Simulation summary

| Formula | Space group | Functional | Result |
|---|---|---|---|
| strontium orthoborate | C2/m | r²SCAN | minimum B–O interatomic distance 1.37 angstrom; minimum Sr–O interatomic distance 2.44 angstrom |
| C10H10AuClN2S2 | C2/c | r²SCAN+rVV10 | minimum N–H interatomic distance 1.04 angstrom; minimum H–C interatomic distance 1.08 angstrom; NN C–C separation 1.37 angstrom; minimum C–S interatomic distance 1.72 angstrom; minimum H–Cl interatomic distance 2.00 angstrom; minimum Au–S interatomic distance 2.29 angstrom |